Calculated properties

- wurtzite gallium nitride in P6$_3$mc, F in an interstitial position (F$_{i}$), charge 0, spin 1/2, about Cs symmetry, nucleus: N with 4 Ga at 1.93 to 1.97 Å, 2.72 Å from the atom with the most spin: PBEsol on HSE06 geometries (remark: this charge is never the stable one) isotropic ¹⁴N hyperfine coupling a 13.5 MHz, axial ¹⁴N hyperfine coupling b (A∥ = a + 2b) 5.18 MHz, quadrupole coupling eQVzz/h of ¹⁴N 0.14 MHz, net spin on the atom (in its Voronoi cell) 0.100 electrons
- substrate-free brookite-type TiO$_2$ film ((001) orientation, 6 cation layers), indexed on a 9.2 × 5.4 × 5.1 Å cell, with 2 × (O added as a peroxide) on each face per 50 Å² cell: r2SCAN+rVV10 (remark: not checked against measurements) mean bond length of O bound to 2 cations (at the face with the higher vacuum level) 1.83 Å, mean Bader charge of O bound to 2 cations (at the face with the higher vacuum level) -1.07 e, mean bond length of O bound to 3 cations (at the face with the higher vacuum level) 1.98 Å, mean Bader charge of O bound to 3 cations (at the face with the higher vacuum level) -1.18 e, mean bond length of peroxide O bound to 1 cation (at the face with the higher vacuum level) 1.97 Å, mean Bader charge of peroxide O bound to 1 cation (at the face with the higher vacuum level) -0.59 e
- Si(001)-(2×1) with spectator H adatoms and a single Sn atom buried directly below the reaction site, reaction Cl* + H* → HCl(g) (recombinative desorption) at the two atoms of one dimer (Si-Cl and Si-H), 2.36 nm² cell: RPBE//r2SCAN+rVV10 (remark: r2SCAN+rVV10 missed its lab check on barriers; no saddle was found) activation barrier 2.39 eV
- fluorinated rutile SnO$_2$(110) surface (4.7 terminal and 4.7 bridging F per nm²) after adsorption of 4.7 HF per nm², removal of one surface atom as SnF4(g), 1.29 nm² cell: rev-vdW-DF2//r2SCAN+rVV10 (remark: not checked against measurements; a rebuilt layer, which a real surface needn't reach; an upper bound; sensitive to the slab's thickness) removal energy (at the easiest site found, with any ligands taken from the surface) 1.21 eV
- non-crystalline InGaZnO$_4$ with 6.9 surface OH per nm², reaction O-H* + TiCl4 → O-TiCl3* + HCl (first ligand exchange), 1.16 nm² cell: rev-vdW-DF2//r2SCAN+rVV10 (remark: not checked against measurements; one patch of a glass that a learned potential made; other bonds change too) reaction energy (from the separated reactants to the separated products) -1.00 eV, reaction energy (from the separated reactants to the adsorbed products, before desorption) -1.07 eV, desorption energy of the gaseous product 0.07 eV
- one Cr atom on free-standing monolayer 1H-MoSe2 with a vacancy of one Mo and three of its Se neighbours (cut from the upper face): r2SCAN+rVV10 (remark: not checked against measurements; leaving the opening costs more) barrier to pass through the sheet from where it lands (from above) 0.93 eV, barrier to pass through the sheet from where it lands (from below) 0.93 eV
- clean Ru(0001) surface, reaction Hf(MeCp)2Me(OMe) → Hf(MeCp)2(OMe)* + Me* (Hf(MeCp)2Me(OMe) = methoxo(methyl)bis(methylcyclopentadienyl)hafnium) at a full inhibitor layer of trimethoxy(propyl)silane (bound by Si(nPr)(OMe)3 → SiC6H15O3* + ½ H2; 1.9 per nm²), 1.57 nm² cell, gas at 10 Pa: transition-state theory on r2SCAN+rVV10 (remark: not checked against measurements; a product has no bond to the surface, and might desorb; an unconfirmed saddle; the product can fall back, so it assumes a further step that takes 1 s; with estimated vibrations) log10 of the net rate per site in s⁻¹, ignoring competing reactions (150 °C) -21.3, log10 of the net rate per site in s⁻¹, ignoring competing reactions (250 °C) -18.8, log10 of the net rate per site in s⁻¹, ignoring competing reactions (350 °C) -18.5
- clean Mo(110) surface, reaction C5H7N2* + H2 → IMe + H* at a full inhibitor layer of 1,3-dimethylimidazol-2-ylidene (bound by IMe → C5H7N2* + ½ H2; 2.6 per nm²), 1.54 nm² cell: rev-vdW-DF2//r2SCAN+rVV10 (remark: r2SCAN+rVV10 missed its lab check on layers' densities and losses) reaction energy (from the separated reactants to the adsorbed products) -0.79 eV, reaction energy (from the separated reactants to the separated products) 1.91 eV, reaction energy (from the separated reactants to the separated products, with the surface annealed) 1.67 eV, desorption energy of the gaseous product 2.70 eV
- monolayer WSe$_2$ with an adsorbed Ti_5 cluster, lowest heaped or upright form: r2SCAN+rVV10 shortest Ti-Ti distance within the cluster 2.42 Å, shortest distance to a surface Se atom 2.42 Å, net Bader charge on the cluster 2.48 e, net Hirshfeld spin moment on the cluster 2.1 μB, adhesion energy against the free cluster frozen in this shape (positive if bound) 4.62 eV
- gas-phase reaction Hf(CH3O)(MeCp)2(CH3) → Hf(HCHO)(MeCp)2 + CH4: optB88-vdW//PBE0-D3(BJ) (remark: not checked against measurements) reaction enthalpy at 298 K 98.8 kJ/mol
- reaction NH$_3$* + O* → NH$_2$* + OH* on Ni-terminated δ-Ni$_2$Si(100) (axes b < a < c): r2SCAN+rVV10//rev-vdW-DF2 (remark: not checked against measurements) reaction energy (each species adsorbed separately) -0.01 eV
- amorphous phase of In-Ga-Zn-O with 2:1:2 cation stoichiometry, In atom (bonded to 6 O at 2.01 to 2.48 Å), defect-free, quenched sample 4: HSE06 on r2SCAN geometries (remark: such values missed their lab check, which had only other elements; a learned potential made the glass) quadrupole coupling C_Q of ¹¹⁵In -392 MHz